Calculated properties

monolayer PbI2 on PtTe | r2SCAN+rVV10 with HSE06 band edges (remark: this method failed a lab check: a barrier's change between two contacts, against spectra) | n-type SBH 0.442 eV
Rb₈I₄Br₃ (space group C2/m, monoclinic) | r2SCAN+rVV10 | formation enthalpy -1.7 eV per atom
BaLa2TiN4 (space group Cmcm) | HSE06 + spin-orbit coupling | S (undoped, τ ∝ 1/DOS, 900 K) -1104 μV/K
La₇TcCl₁₂ (space group R3̄, rhombohedral) | r2SCAN+rVV10 | total magnetic moment per atom 0.0 Bohr magnetons per atom
FeVSe₃ (space group P2₁, monoclinic) | r2SCAN+rVV10 | effective electron mass at 14° to the [101̄] direction 4.7 m_e | electron mass parallel to the b-axis 5.1 m_e | electron effective mass at 34° from the normal to the bc plane 15 m_e
Ca₂CuAuAs₂ (space group P6̄m2, hexagonal) | r2SCAN | Vzz at the Au nucleus 50.1 ×10²¹ V/m² | electric field gradient asymmetry η at the gold nucleus 0.00 | Au NQCC (absolute value) 663 MHz | position of the highest-frequency peak in the gold NQR spectrum 331 MHz
single-layer Bi₂Te₃ supported on CoSi₂(111) | r2SCAN+rVV10 with HSE06 band edges (remark: this method failed a lab check: a barrier's change between two contacts, against spectra) | n-type SBH -0.763 eV | p-type SBH 1.201 eV
Mg₄IrIn₃ (space group P4/mmm, tetragonal), recoil-free γ-ray resonance absorption by iridium-193 | r2SCAN | electric quadrupole splitting at the iridium nucleus 3.28 mm/s | Vzz at the Ir nucleus 21.3 ×10²¹ V/m² | electric field gradient asymmetry η at the iridium nucleus 0.00
single-layer α-In₂Se₃ (octahedral In down) supported on In(001) | r2SCAN+rVV10 | shift of the vacuum level caused by the 2D overlayer -0.137 eV
Ba₃IrO₆ (space group P4/mnc, tetragonal), recoil-free γ-ray resonance absorption by iridium-193 | r2SCAN | electric quadrupole splitting at the iridium nucleus 0.85 mm/s | Vzz at the Ir nucleus 5.50 ×10²¹ V/m² | electric field gradient asymmetry η at the iridium nucleus 0.02
KPtIO₆ (space group P312, trigonal) | r2SCAN | rms thermal displacement of K atoms parallel to c at 298 K 0.105 Å | √⟨u_⊥c²⟩ of K at 298 K 0.135 Å | rms thermal displacement of Pt atoms parallel to c at 298 K 0.090 Å | √⟨u_⊥c²⟩ of Pt at 298 K 0.062 Å | rms thermal displacement of I atoms parallel to c at 298 K 0.090 Å | √⟨u_⊥c²⟩ of I at 298 K 0.063 Å
Ti₃VC₄ (space group Cmmm, orthorhombic) | r2SCAN | phonon entropy at 50 K 1.6 J/(mol K)
Zr2IrAu (space group P4/mmm), 197Au Mössbauer spectrum | r2SCAN | electric quadrupole splitting at the gold nucleus -0.74 mm/s | Vzz at the Au nucleus -6.95 ×10²¹ V/m² | electric field gradient asymmetry η at the gold nucleus 0.00
zinc pyrosulfate (space group P1̄, triclinic), evaluated at temperature T = 300 K | r2SCAN | 90% thermal conductivity accumulation frequency 152 cm⁻¹
Ba₂Cu₂HfSe₅ (space group C2/m, monoclinic) | GW (G0W0@HSE06) | calculated bandgap 1.1 eV
MgMo2O7 (space group P21/c), at 300 K | r2SCAN | heat-carrier mean free path (median) 5.1 nm | median lifetime of heat-carrying phonons 2.9 ps